- adsorbate-free Mo (110) facet, surface Mo atom (bonded to 10 Mo, and to C of the adsorbate; level with the adsorbate-free surface's top heavy atom; one of 3 alike) beside intact adsorbed CH3, θ = 0.89 nm⁻²: r2SCAN+rVV10 minimum bond distance r_min(Mo–Mo) 2.66 Å, length of the longest molybdenum–molybdenum bond 3.16 Å, interatomic distance of the Mo-C bond (substrate to adsorbate) 2.43 Å
- rock salt MgO, interstitial zinc (Znᵢ), N_defect = 1E+20 cm-3, zero defect charge: r2SCAN + T-matrix and Boltzmann transport (remark: this method missed its lab check) lattice thermal conductivity κ_L at 300 K with the defect modeled as a massless force-constant perturbation 30.6 W m-1 K-1